Within HSEsol, orthorhombic Cu2 Ni1 Ta4 (Cmmm) is found to have a calculated VBM–CBM gap of 0.0 eV.
hexagonal delafossite YCuO₂ was studied in PBE0, where its calculated VBM–CBM gap equals 4.9 eV. Measurements on YCuO2 (phase not stated) find an optical gap of 3.5 eV.
titanite-type CaGe₂O₅ (C2/c) was studied in RS-DDH, where its calculated VBM–CBM gap equals 5.7 eV.
monoclinic ordered Hg₀.₅Cd₀.₅Se₀.₇₅Te₀.₂₅ (Pm) (under biaxial strain of +1.5% in the (100) plane, other dimensions fixed) was studied in LAK, where its calculated VBM–CBM gap equals 0.0 eV.
Within HSEsol, indium monophosphide is found to have a calculated VBM–CBM gap of 1.3 eV. Experimentally, InP (F-43m) has a band gap of 1.35 eV (cubic (-43m)).
tetragonal Ag1 Pt2 Ta1 (P4/mmm) (using the HfPt₂Ag cell parameters) was studied in HSE06, where its calculated VBM–CBM gap equals 0.0 eV.
Ga2TaNbO8 (P2) was studied in mBEEF, where its calculated VBM–CBM gap equals 3.8 eV.
KBa2BiO5 (Immm) was studied in evGW@r2SCAN, where its calculated VBM–CBM gap equals 3.7 eV.